DFT results

ωB97X-D3(BJ) gives the gas-phase protolysis SnCl2 + H2O2 → Sn(OOH)Cl + HCl a newly formed Sn–O bond distance in product 1 of 2.06 Å, a Mayer's bond order for the new tin-oxygen bond in the first-listed product of 1.04, a partial atomic charge (Hirshfeld) on Sn in product 1 of 0.49 e, a length of the newly formed H–Cl bond in the second product of 1.28 Å and a Mayer bond order between the newly bonded H and Cl atoms in the second product of 0.99.